HSE predicts that Mo5Bi14O36 in C2 has a computed band gap of 3.53 eV.